At the HSE06@PBE level, Mg3Zn2CdO6 (Pm) (-0.8% uniaxial strain along [010]) shows a calculated VBM–CBM gap of 2.8 eV.

According to r²SCAN+D3(BJ), Zr3Se2S4 (#2) has a calculated VBM–CBM gap of 0.9 eV.

At the PBE+D3 level, MgZnSn2O6 (#146) (with the lattice vectors of CdZnSn2O6) shows a calculated VBM–CBM gap of 1.3 eV.

According to r²SCAN, PaOBr3 (protactinium(V) oxybromide) (#12) has a calculated VBM–CBM gap of 2.1 eV.

At the HSE06@PBE level, NaH2AlCO5 (#74) shows a calculated VBM–CBM gap of 7.4 eV.

According to LDA, BaNbIr6Si4 (#191) has a calculated VBM–CBM gap of 0.0 eV.

According to GW (G0W0 from PBE), SiGe (Pmma) (-0.8% uniaxial strain along [001]) has a calculated VBM–CBM gap of 0.9 eV. Measurements on Si0.5Ge0.5 (alloy, amorphous) find an optical gap of 1.45 eV (film, hydrogenated a-Si,Ge:H, about 50 at.% Ge, glow discharge, Tauc plot).

At the PBEsol level, Mo3InTe3 (P63/m) (+1% biaxial strain in the (11-20) plane, other dimensions held) shows a calculated VBM–CBM gap of 0.0 eV. As measured, unstrained Mo3InTe3 (P63/m) has a band gap of 0 eV (a metal, no gap).